{"formula": "Si(111), with one H on each top Si atom, then modified (added HF: 3.5 per nm²)", "case": "recoil ejection of H from the surface, kick along the outward normal to the H atom, which has 1 H-Si bond to the surface and is outermost, 1.15 nm² cell at 0 K, one trajectory after a recoil of 4.511 eV", "xc": "r²SCAN molecular dynamics", "E_kin,⊥ of the H atom at 1.87 fs [eV]": 3.86, "E_kin,⊥ of the H atom at 4.01 fs [eV]": 2.49, "E_kin,⊥ of the H atom at 6.72 fs [eV]": 1.23, "E_kin,⊥ of the H atom at 10.25 fs [eV]": 0.63, "E_kin,⊥ of the H atom at 16.19 fs [eV]": 0.31}
{"formula": "a-SiO2 with F at an areal density of 4.1 × 10¹⁴ cm⁻²", "case": "etch step (*O)3SiF + ClF3(g) → (*O)2SiF2 + *OClF2 (ClF3 breaking the Si-O back bond), at the silicon atom that originally has one 1.56 Å Si-F bond and 1.61, 1.62 and 1.64 Å Si-O bonds, losing the 1.64 Å bond, 1.45 nm² per cell", "xc": "transition-state theory on HSE06-D3(BJ)//r²SCAN+rVV10", "remark": "r2SCAN+rVV10 missed its lab check on barriers; a lower path may exist; one patch of a glass that a learned potential made; one site of one small amorphous model; the surface is metastable, as it has a lower form", "log₁₀[r(1 Torr, 25 °C)/s⁻¹] for reaction from the gas phase (r per free site)": -11.0, "log₁₀[r(1 Torr, 250 °C)/s⁻¹] for reaction from the gas phase (r per free site)": -6.1, "log₁₀[r(1 Torr, 600 °C)/s⁻¹] for reaction from the gas phase (r per free site)": -3.2, "log10 of the rate constant in s⁻¹ for reaction from the adsorbed state at 25 °C": -5.3, "log10 of the rate constant in s⁻¹ for reaction from the adsorbed state at 250 °C": 1.9, "log10 of the rate constant in s⁻¹ for reaction from the adsorbed state at 600 °C": 5.8}
{"formula": "Ge(100)-(2×1), with one OH and one H on each dimer, and every OH on the same side of the row", "case": "O atom (in C5H2F6O2; bonded to H and C; accepting an H bond from O, donating an H bond to O) of reacted hexafluoroacetylacetone (enol) (turned into C5H3F6O3 (with OH from the slab, on Ge)), coverage 0.78 per nm²", "xc": "r²SCAN+rVV10", "remark": "other products may be lower", "bonded O–H distance [angstrom]": 0.99, "bonded O–C distance [angstrom]": 1.35, "H···acceptor distance of the hydrogen bond accepted from O [angstrom]": 1.86, "H-bond distance between its own H and the accepting O atom [angstrom]": 1.73, "z − z(top heavy atom of the adsorbate-free surface) [angstrom]": 1.4}
{"formula": "amorphous In-Zn mixed oxide with a molar In-to-Zn ratio of 2:1", "case": "O atom (bonded to 4 In; to 3 In and 1 Zn without the defect; 2.11 Å from the defect) at an O vacancy holding one H (charge -1; as H on metal; the missing O was bonded to 2 In and 2 Zn; nearest metals Zn at 2.1 Å, Zn at 2.2 Å, In at 2.5 Å, In at 2.5 Å and In at 3.2 Å)", "xc": "HSE06 on r²SCAN geometries", "remark": "such values missed their lab check; a learned potential made the glass; the structure isn't a minimum in HSE06; it may ionize in a larger cell; metals trap two of the electrons, and in HSE06 such forms are almost never as stable as charge +1; includes a lasting rearrangement of the glass", "oxygen-17 quadrupolar coupling C_Q [MHz]": 5.42}
{"formula": "amorphous In-Ga oxide (In:Ga = 1:2)", "case": "In atom (with a share of the trapped electrons; neighbours O at 2.13, 2.27, 2.31, 2.46 and 2.53 Å; nearest metal Ga at 2.64 Å; 1.68 Å from the defect) at an O vacancy (charge 0; the missing O was bonded to 2 In and 1 Ga; nearest metals Ga at 1.6 Å, In at 1.7 Å, In at 2.7 Å, In at 2.9 Å and Ga at 3.4 Å)", "xc": "r²SCAN ΔSCF", "remark": "not checked against measurements; a learned potential made the glass", "indium 3d core-level binding energy minus its mean value in the film without defects [eV]": -0.02}
{"formula": "zinc blende AlN co-doped with 16.7% Sr and 16.7% Si on the cation sites", "case": "stress-free, Al32Sr8Si8N48 SQS supercell, one configuration", "xc": "r²SCAN+rVV10", "effective CN of Al": 3.8, "average length of bonds to Al [angstrom]": 1.903, "effective CN of Si": 3.8, "average length of bonds to Si [angstrom]": 1.784, "effective CN of Sr": 4.0, "average length of bonds to Sr [angstrom]": 2.366}
{"formula": "H in place of one Ru atom 2.2 Å below the Ru/Si-terminated CsCl-type RuSi(110) surface", "case": "H sits at the side of the vacancy, whose formation is included", "xc": "r²SCAN+rVV10 on rescaled rev-vdW-DF2 geometries", "remark": "the same calculation in rev-vdW-DF2 missed its lab check on pure metals", "E_sub(H_Ru), references ½ H2 gas and solid Ru [eV]": 2.69, "energy change on moving the impurity to this site from an equivalent site 4.2 Å below the surface [eV]": -0.32}
{"formula": "F interstitial at the NiAl(110)/BLG CSL interface", "case": "solute coverage of one atom per 1.04 nm², surface unit cells matched 9:20, relative rotation 30°, 0.8% and -1.2% strain on graphene", "xc": "rev-vdW-DF2", "remark": "not checked against measurements; an idealized interface, with no sites tried inside the graphene", "lowest segregation energy relative to an interstitial site in bulk NiAl (negative = favored) [eV]": -3.25}
{"formula": "gas-phase dissociative electron attachment e⁻ + MgCp(OtBu) → Mg(OtBu)⁻ + Cp", "xc": "r²SCAN-D4//ωB97X-D3(BJ)", "remark": "not checked against measurements", "thermochemical threshold at 0 K [eV]": 2.22}
{"formula": "amorphous GeS2", "case": "reaction Ge-S + H2 → Ge-H + H-S of one molecule with one Ge-S bond, at one 2.26 Å bond picked as typical, with the attacked Ge bonded to 4 S, and the leaving S to 2 Ge at an angle of 82° to the bond", "xc": "transition-state theory on r²SCAN+rVV10", "remark": "not checked against measurements; a learned potential made the glass; may be several orders of magnitude too high; no tunnelling or back reaction", "base-10 logarithm of the unimolecular rate constant in s⁻¹ for reaction of the pre-reactive complex at 25 °C": -19.5, "log10 of the reaction rate per bond in s⁻¹ at 25 °C, in equilibrium with the gas at 1 bar": -28.6}
{"formula": "reaction of adsorbed RhCl(CO)2 with adsorbed Si to give adsorbed Rh(CO)2 and adsorbed SiCl on Rh(211) pre-covered with 3.7 Si atoms per nm²", "case": "periodic surface cell of 1.07 square nanometres", "xc": "harmonic transition-state theory on RPBE//rev-vdW-DF2", "remark": "a bond is so stretched that an adsorbate may be little more than its pieces; a ligand is bound by another atom than usual; an adsorbed state may be short-lived; it may split as it lands; may be too fast, as any rise to the separated fragments isn't counted", "log10 of the forward rate constant in s⁻¹ at 200 °C, per site at unit coverages": 5.5, "log10 of the forward rate constant in s⁻¹ at 300 °C, per site at unit coverages": 6.8, "log10 of the forward rate constant in s⁻¹ at 400 °C, per site at unit coverages": 7.7}
{"formula": "Ru(0001) with 1 ML of H in fcc sites", "case": "C atom (in a molecule with no bond to the surface; bonded to 3 H and C; one of 3 alike) of intact adsorbed GaEt3, coverage 0.99 × 10¹⁴ cm⁻²", "xc": "r²SCAN ΔSCF on r²SCAN+rVV10 geometries", "remark": "its lab check passed, but had no case like this", "BE(C 1s) relative to the Fermi edge with single-line experimental calibration [eV]": 283.88}